{"compound": "Si₂H₆ adsorbed on (112)-oriented, Si-terminated tetragonal WSi₂ after prior adsorption of 16.9 F atoms/nm²", "system": "slab cell with a surface area of 1.24 nm²", "method": "RPBE//rev-vdW-DF2", "remark": "the same calculation in rev-vdW-DF2 missed its lab check on clean surfaces; the surface itself rearranges; the layer rearranges into a lower form than its reference; the layer has a lower arrangement that the search missed; may include a further rebuilding of the surface", "adsorption energy ΔE_ads (exothermic negative) [eV]": 0.19, "shift in adsorption energy vs. the clean surface (positive if weaker) [eV]": -0.02}
{"compound": "CoCp(CO)2 adsorbed on bare InP(110)", "system": "undissociated, 0.68 molecules/nm²", "method": "HSE06-D3//r2SCAN+rVV10", "remark": "the same calculation in r2SCAN+rVV10 missed its lab check", "adsorbate binding energy Eb (more negative = stronger binding) [eV]": -1.05}